{"compound": "the reaction Ru(C2H5)(CO)2* → Ru(CO)2* + C2H5* on Ru(10-11)", "method": "harmonic transition-state theory on RPBE//rev-vdW-DF2", "remark": "the barrier may be far too high, as the path may not begin at the reactant's lowest pose", "log10 of the forward rate constant in s⁻¹ (200 °C)": 8.4, "log10 of the forward rate constant in s⁻¹ (300 °C)": 9.3, "log10 of the forward rate constant in s⁻¹ (400 °C)": 10.0, "log10 of the backward rate constant in s⁻¹ (300 °C, per site at unit coverages)": 8.6}
{"compound": "the reaction cyclo[CH2CH2CH2CHCHCH]* → chd* + H* on Rh(211)", "system": "chd: 1,3-cyclohexadiene", "method": "harmonic transition-state theory on optB88-vdW//rev-vdW-DF2", "remark": "the same calculation in rev-vdW-DF2 missed its lab check on barriers", "log10 of the forward rate constant in s⁻¹ (200 °C)": 9.6, "log10 of the forward rate constant in s⁻¹ (300 °C)": 10.2, "log10 of the forward rate constant in s⁻¹ (400 °C)": 10.6, "log10 of the backward rate constant in s⁻¹ (300 °C, per site at unit coverages)": 6.7}
{"compound": "SiCl₂* → SiCl* + Cl* on the Si-terminated NbSi₂(10-12) surface", "method": "harmonic transition-state theory on r²SCAN+rVV10//rev-vdW-DF2", "remark": "the same calculation in rev-vdW-DF2 missed its lab check on barriers", "log10 of the forward rate constant in s⁻¹ (200 °C)": 9.2, "log10 of the forward rate constant in s⁻¹ (300 °C)": 9.8, "log10 of the forward rate constant in s⁻¹ (400 °C)": 10.2, "log10 of the backward rate constant in s⁻¹ (300 °C, per site at unit coverages)": 2.0, "log10 of the reaction probability per collision from the gas (300 °C)": 0.0}
{"compound": "the reaction MoH* + H* → Mo* + H2* on Mo(111)", "method": "harmonic transition-state theory on RPBE//rev-vdW-DF2", "remark": "a lower minimum lies just before the saddle; only an estimate, as no saddle converged", "log10 of the forward rate constant in s⁻¹ (200 °C, per site at unit coverages)": 2.7, "log10 of the forward rate constant in s⁻¹ (300 °C, per site at unit coverages)": 4.7, "log10 of the forward rate constant in s⁻¹ (400 °C, per site at unit coverages)": 6.1}
{"compound": "the reaction COH* → OH* + C* on N-terminated ε-TaN(10-11)", "method": "harmonic transition-state theory on RPBE//rev-vdW-DF2", "log10 of the forward rate constant in s⁻¹ (200 °C)": 5.0, "log10 of the forward rate constant in s⁻¹ (300 °C)": 6.4, "log10 of the forward rate constant in s⁻¹ (400 °C)": 7.4, "log10 of the backward rate constant in s⁻¹ (300 °C, per site at unit coverages)": -3.3}
{"compound": "SiHF* dissociation to SiH* and F* on C54-phase TiSi₂(131) with mixed Si/Ti termination (indexed with a < b < c)", "method": "harmonic transition-state theory on r²SCAN+rVV10//rev-vdW-DF2", "remark": "the same calculation in rev-vdW-DF2 missed its lab check on barriers; the saddle is mainly another motion than the bond's breaking", "log10 of the forward rate constant in s⁻¹ (200 °C)": 10.7, "log10 of the forward rate constant in s⁻¹ (300 °C)": 11.0, "log10 of the forward rate constant in s⁻¹ (400 °C)": 11.3, "log10 of the backward rate constant in s⁻¹ (300 °C, per site at unit coverages)": 5.6}
{"compound": "the reaction CH2NC(CH3)NCH* → CH2NC(CH3)NC* + H* on Ni-terminated δ-Ni2Si(100) (axes b < a < c)", "method": "harmonic transition-state theory on optB88-vdW//rev-vdW-DF2", "remark": "the same calculation in rev-vdW-DF2 missed its lab check on barriers", "log10 of the forward rate constant in s⁻¹ (200 °C)": 7.1, "log10 of the forward rate constant in s⁻¹ (300 °C)": 8.2, "log10 of the forward rate constant in s⁻¹ (400 °C)": 9.0, "log10 of the backward rate constant in s⁻¹ (300 °C, per site at unit coverages)": 8.8}
{"compound": "the reaction TiI* + H* → Ti* + HI* on Si-terminated TiSi(210) (axes b < c < a)", "method": "harmonic transition-state theory on rev-vdW-DF2", "remark": "this method missed its lab check on barriers; probably too high; no saddle, and the path may rise further", "log10 of the forward rate constant in s⁻¹ (200 °C, per site at unit coverages)": -10.5, "log10 of the forward rate constant in s⁻¹ (300 °C, per site at unit coverages)": -6.1, "log10 of the forward rate constant in s⁻¹ (400 °C, per site at unit coverages)": -3.0, "log10 of the backward rate constant in s⁻¹ (300 °C, per site at unit coverages)": 12.3}
{"compound": "surface reaction CH₂C(CH₂)OH_ads → CH₂C(CH₂)O_ads + H_ads on single-crystal Ir(111)", "method": "harmonic transition-state theory on optB88-vdW//rev-vdW-DF2", "remark": "the same calculation in rev-vdW-DF2 missed its lab check on barriers", "log10 of the forward rate constant in s⁻¹ (200 °C)": 9.0, "log10 of the forward rate constant in s⁻¹ (300 °C)": 9.6, "log10 of the forward rate constant in s⁻¹ (400 °C)": 10.0, "log10 of the backward rate constant in s⁻¹ (300 °C, per site at unit coverages)": 5.7}
{"compound": "surface reaction SiHF₃* → SiHF₂* + F* on the Si-terminated MnP-type RhSi(011) surface (axes b < a < c)", "method": "harmonic transition-state theory on optB88-vdW//rev-vdW-DF2", "remark": "the same calculation in rev-vdW-DF2 missed its lab check on barriers; only an estimate, as no saddle converged", "log10 of the forward rate constant in s⁻¹ (200 °C)": 11.4, "log10 of the forward rate constant in s⁻¹ (300 °C)": 11.3, "log10 of the forward rate constant in s⁻¹ (400 °C)": 11.3, "log10 of the backward rate constant in s⁻¹ (300 °C, per site at unit coverages)": 3.8, "log10 of the reaction probability per collision from the gas (300 °C)": -1.3}
{"compound": "reaction SiH2SiH2* → 2 SiH2* on Co/Si-terminated CoSi(100) precovered with 12.8 Si per nm²", "system": "in-plane cell area 1.17 nm²", "method": "harmonic transition-state theory on rev-vdW-DF2", "remark": "this method missed its lab check on clean surfaces' barriers; the surface itself rearranges", "log10 of the forward rate constant in s⁻¹ (200 °C)": 1.2, "log10 of the forward rate constant in s⁻¹ (300 °C)": 3.3, "log10 of the forward rate constant in s⁻¹ (400 °C)": 4.8}
{"compound": "the reaction Co(PF3)2* → Co(PF3)* + PF3* on Al/Co-terminated CoAl(110)", "method": "harmonic transition-state theory on rev-vdW-DF2", "remark": "this method missed its lab check on barriers; an earlier saddle may be higher; the saddle is mainly another motion than the bond's breaking", "log10 of the forward rate constant in s⁻¹ (200 °C)": 10.4, "log10 of the forward rate constant in s⁻¹ (300 °C)": 10.8, "log10 of the forward rate constant in s⁻¹ (400 °C)": 11.1, "log10 of the backward rate constant in s⁻¹ (300 °C, per site at unit coverages)": 7.0}
{"compound": "CH₃C(N)CH₂O + O → CH₃C(N)CHO + OH reaction with all species adsorbed on Cu(111)", "method": "harmonic transition-state theory on r²SCAN+rVV10//rev-vdW-DF2", "remark": "the same calculation in rev-vdW-DF2 missed its lab check on barriers", "log10 of the forward rate constant in s⁻¹ (200 °C, per site at unit coverages)": 4.3, "log10 of the forward rate constant in s⁻¹ (300 °C, per site at unit coverages)": 5.7, "log10 of the forward rate constant in s⁻¹ (400 °C, per site at unit coverages)": 6.7, "log10 of the backward rate constant in s⁻¹ (300 °C, per site at unit coverages)": 2.5}
{"compound": "CH₃CH(CH₃)NCH₂* → CH₃CH(CH₃)NCH* + H* on the Si-terminated CoSi₂(111) surface", "method": "harmonic transition-state theory on RPBE//rev-vdW-DF2", "log10 of the forward rate constant in s⁻¹ (200 °C)": 9.3, "log10 of the forward rate constant in s⁻¹ (300 °C)": 10.1, "log10 of the forward rate constant in s⁻¹ (400 °C)": 10.6, "log10 of the backward rate constant in s⁻¹ (300 °C, per site at unit coverages)": 5.2, "log10 of the reaction probability per collision from the gas (300 °C)": -6.7}
{"compound": "C₂H₅(a) → CH₃(a) + CH₂(a) at the Si-terminated MoSi₂(112) surface, tetragonal polymorph", "method": "harmonic transition-state theory on optB88-vdW//rev-vdW-DF2", "remark": "the same calculation in rev-vdW-DF2 missed its lab check on barriers", "log10 of the forward rate constant in s⁻¹ (200 °C)": -13.8, "log10 of the forward rate constant in s⁻¹ (300 °C)": -9.1, "log10 of the forward rate constant in s⁻¹ (400 °C)": -5.9, "log10 of the backward rate constant in s⁻¹ (300 °C, per site at unit coverages)": -9.6}
{"compound": "reaction Ni(CH3C(O)CC(CH3)O)(acac)* → Ni(acac)* + CH3C(O)CC(CH3)O* on Al/Ni-terminated NiAl(110)", "system": "acac: acetylacetonate", "method": "harmonic transition-state theory on optB88-vdW//rev-vdW-DF2", "remark": "the same calculation in rev-vdW-DF2 missed its lab check on barriers; no saddle was found on the path", "log10 of the forward rate constant in s⁻¹ (200 °C)": 10.3, "log10 of the forward rate constant in s⁻¹ (300 °C)": 10.8, "log10 of the forward rate constant in s⁻¹ (400 °C)": 11.2, "log10 of the backward rate constant in s⁻¹ (300 °C, per site at unit coverages)": 11.9}
{"compound": "reaction CH4* → CH3* + H* on Al-terminated RuAl(100) precovered with 7.4 CH3 per nm²", "system": "in-plane cell area 1.07 nm²", "method": "harmonic transition-state theory on optB88-vdW//rev-vdW-DF2", "remark": "the same calculation in rev-vdW-DF2 missed its lab check on clean surfaces' barriers; the layer rearranges into a higher form than its reference, and a lower one may exist", "log10 of the forward rate constant in s⁻¹ (200 °C)": -8.9, "log10 of the forward rate constant in s⁻¹ (300 °C)": -5.7, "log10 of the forward rate constant in s⁻¹ (400 °C)": -3.4, "log10 of the backward rate constant in s⁻¹ (300 °C, per site at unit coverages)": 3.4, "log10 of the reaction probability per collision from the gas (300 °C, if the layer doesn't block it)": -16.9}
{"compound": "Al(C₂H₅)Cl* → AlCl* + C₂H₅* on Al/Sc-terminated Al₃Sc(111)", "method": "harmonic transition-state theory on r²SCAN+rVV10//rev-vdW-DF2", "remark": "the same calculation in rev-vdW-DF2 missed its lab check on barriers", "log10 of the forward rate constant in s⁻¹ (200 °C)": 0.8, "log10 of the forward rate constant in s⁻¹ (300 °C)": 2.8, "log10 of the forward rate constant in s⁻¹ (400 °C)": 4.1, "log10 of the backward rate constant in s⁻¹ (300 °C, per site at unit coverages)": 5.0}
{"compound": "the reaction SiH2OH* → SiHOH* + H* on Si-terminated Mo5Si3(110)", "method": "harmonic transition-state theory on optB88-vdW//rev-vdW-DF2", "remark": "the same calculation in rev-vdW-DF2 missed its lab check on barriers", "log10 of the forward rate constant in s⁻¹ (200 °C)": 6.6, "log10 of the forward rate constant in s⁻¹ (300 °C)": 7.7, "log10 of the forward rate constant in s⁻¹ (400 °C)": 8.5, "log10 of the backward rate constant in s⁻¹ (300 °C, per site at unit coverages)": 7.1}
{"compound": "TaHF₄* + H* → TaF₄* + H₂* on Al-terminated Al₃Ta(110)", "method": "harmonic transition-state theory on r²SCAN+rVV10//rev-vdW-DF2", "remark": "the same calculation in rev-vdW-DF2 missed its lab check on barriers", "log10 of the forward rate constant in s⁻¹ (200 °C, per site at unit coverages)": 5.7, "log10 of the forward rate constant in s⁻¹ (300 °C, per site at unit coverages)": 7.0, "log10 of the forward rate constant in s⁻¹ (400 °C, per site at unit coverages)": 7.9, "log10 of the backward rate constant in s⁻¹ (300 °C, per site at unit coverages)": 5.0}
{"compound": "the reaction Ti(NH2)CpCl2* → TiCpCl2* + NH2* on N/Ti-terminated TiN(100)", "method": "harmonic transition-state theory on r²SCAN+rVV10//rev-vdW-DF2", "remark": "the same calculation in rev-vdW-DF2 missed its lab check on barriers", "log10 of the forward rate constant in s⁻¹ (200 °C)": 4.4, "log10 of the forward rate constant in s⁻¹ (300 °C)": 5.9, "log10 of the forward rate constant in s⁻¹ (400 °C)": 7.0, "log10 of the backward rate constant in s⁻¹ (300 °C, per site at unit coverages)": 7.7}
{"compound": "surface step CH₃CH(ads) → CH₃(ads) + CH(ads) on CsCl-structured RuSi(110) with mixed Ru/Si termination", "method": "harmonic transition-state theory on optB88-vdW//rev-vdW-DF2", "remark": "the same calculation in rev-vdW-DF2 missed its lab check on barriers", "log10 of the forward rate constant in s⁻¹ (200 °C)": 1.1, "log10 of the forward rate constant in s⁻¹ (300 °C)": 3.2, "log10 of the forward rate constant in s⁻¹ (400 °C)": 4.7, "log10 of the backward rate constant in s⁻¹ (300 °C, per site at unit coverages)": 4.5}
{"compound": "Al(CH₃)₂ClI_ads → Al(CH₃)₂I_ads + Cl_ads on aluminum-terminated theta-phase CuAl₂(001)", "method": "harmonic transition-state theory on RPBE//rev-vdW-DF2", "remark": "a lower path, on which other bonds change too, may exist", "log10 of the forward rate constant in s⁻¹ (200 °C)": 4.6, "log10 of the forward rate constant in s⁻¹ (300 °C)": 5.9, "log10 of the forward rate constant in s⁻¹ (400 °C)": 6.9, "log10 of the backward rate constant in s⁻¹ (300 °C, per site at unit coverages)": 5.7}
{"compound": "Cl* + Si₂H₆* → HCl* + SiH₃SiH₂* on Si-terminated tetragonal WSi₂(112)", "method": "harmonic transition-state theory on rev-vdW-DF2", "remark": "this method missed its lab check on barriers; a lower path, on which other bonds change too, may exist", "log10 of the forward rate constant in s⁻¹ (200 °C, per site at unit coverages)": -2.0, "log10 of the forward rate constant in s⁻¹ (300 °C, per site at unit coverages)": 0.4, "log10 of the forward rate constant in s⁻¹ (400 °C, per site at unit coverages)": 2.1, "log10 of the backward rate constant in s⁻¹ (300 °C, per site at unit coverages)": 5.1}
{"compound": "H loss from CH₂C* to give CHC* and H* on the Si-terminated (210) facet of HfSi (axis convention b < c < a)", "method": "harmonic transition-state theory on optB88-vdW//rev-vdW-DF2", "remark": "the same calculation in rev-vdW-DF2 missed its lab check on barriers", "log10 of the forward rate constant in s⁻¹ (200 °C)": 2.4, "log10 of the forward rate constant in s⁻¹ (300 °C)": 4.3, "log10 of the forward rate constant in s⁻¹ (400 °C)": 5.6, "log10 of the backward rate constant in s⁻¹ (300 °C, per site at unit coverages)": 9.0}
{"compound": "C–H bond cleavage in adsorbed 1,3-cyclohexadiene to give cyclo[CCHCH₂CH₂CHCH]* and H* on Co(0001)", "system": "chd: 1,3-cyclohexadiene", "method": "harmonic transition-state theory on r²SCAN+rVV10//rev-vdW-DF2", "remark": "the same calculation in rev-vdW-DF2 missed its lab check on barriers", "log10 of the forward rate constant in s⁻¹ (200 °C)": 6.5, "log10 of the forward rate constant in s⁻¹ (300 °C)": 7.7, "log10 of the forward rate constant in s⁻¹ (400 °C)": 8.5, "log10 of the backward rate constant in s⁻¹ (300 °C, per site at unit coverages)": 9.2, "log10 of the reaction probability per collision from the gas (300 °C)": 0.0}
{"compound": "elementary step CNH₂* → CNH* + H* at the Al/Ir-terminated (110) surface of IrAl", "method": "harmonic transition-state theory on RPBE//rev-vdW-DF2", "log10 of the forward rate constant in s⁻¹ (200 °C)": 0.4, "log10 of the forward rate constant in s⁻¹ (300 °C)": 2.6, "log10 of the forward rate constant in s⁻¹ (400 °C)": 4.1, "log10 of the backward rate constant in s⁻¹ (300 °C, per site at unit coverages)": -1.9}
{"compound": "SiCl₄(ads) → SiCl₃(ads) + Cl(ads) on Si-terminated PtSi(011) (axes b < a < c)", "method": "harmonic transition-state theory on rev-vdW-DF2", "remark": "this method missed its lab check on barriers", "log10 of the forward rate constant in s⁻¹ (200 °C)": 6.9, "log10 of the forward rate constant in s⁻¹ (300 °C)": 7.8, "log10 of the forward rate constant in s⁻¹ (400 °C)": 8.5, "log10 of the backward rate constant in s⁻¹ (300 °C, per site at unit coverages)": -5.1, "log10 of the reaction probability per collision from the gas (300 °C)": -4.9}
{"compound": "the reaction cyclo[CH(SiCl3)CHCHCHCH]* → cyclo[CH(SiCl2)CHCHCHCH]* + Cl* on Ni/Si-terminated NiSi(010) (axes b < a < c)", "method": "harmonic transition-state theory on rev-vdW-DF2", "remark": "this method missed its lab check on barriers", "log10 of the forward rate constant in s⁻¹ (200 °C)": -1.7, "log10 of the forward rate constant in s⁻¹ (300 °C)": 0.9, "log10 of the forward rate constant in s⁻¹ (400 °C)": 2.8, "log10 of the backward rate constant in s⁻¹ (300 °C, per site at unit coverages)": -8.0, "log10 of the reaction probability per collision from the gas (300 °C)": 0.0}
{"compound": "reaction Mo((CH3)3CN)2(N(CH3)2)2* → Mo((CH3)3CN)(N(CH3)2)2* + (CH3)3CN* on Si-terminated Mo3Si(110)", "method": "harmonic transition-state theory on RPBE//rev-vdW-DF2", "remark": "the barrier may be far too high, as the path may not begin at the reactant's lowest pose; the reactant is unbound in this method, so this means little", "log10 of the forward rate constant in s⁻¹ (200 °C)": -4.9, "log10 of the forward rate constant in s⁻¹ (300 °C)": -1.9, "log10 of the forward rate constant in s⁻¹ (400 °C)": 0.2}